Calculated properties

We ran r²SCAN on orthorhombic ZnZrO₃ (zinc zirconate) (Pnma) and found that its CBM effective mass is 0.44 m_e.
When trigonal C1 F2 Sc2 (P-3m1) is calculated with rVV10, the CBM effective mass is 0.63 m_e.
We ran HISS on triclinic ordered Mo₀.₅W₀.₅O₃ (P-1) and found that its CBM effective mass is 0.54 m_e.
We ran r²SCAN on hexagonal Hf2 N2 Se1 (P6₃/mmc) and found that its CBM effective mass is 0.42 m_e.
We ran LDA on trigonal Cs1 Se2 Y1 (P-3m1) and found that its CBM effective mass is 0.43 m_e.
We ran HSE06 on Ga4Al3NAs6 (R3m) and found that its CBM effective mass is 0.11 m_e.
When AuAlSe2 (C2/c) is calculated with PBEsol+D3, the CBM effective mass is 0.18 m_e.
We ran SOGGA11 on LuAlCO (R-3m) and found that its CBM effective mass is 0.39 m_e.
We ran HSE06 on cubic O6 Ra2 Te1 Zn1 (Fm-3m) and found that its CBM effective mass is 0.23 m_e.
When tetragonal In1 N4 Sc2 Y1 (P4mm) is calculated with GGA-PBEsol, the CBM effective mass is 0.24 m_e.
We ran r²SCAN on La6BiAsO12 (R-3) and found that its CBM effective mass is 1.84 m_e.
When rhombohedral As1 I1 Ra2 (R-3m) is calculated with r²SCAN+D3(BJ), the CBM effective mass is 0.45 m_e.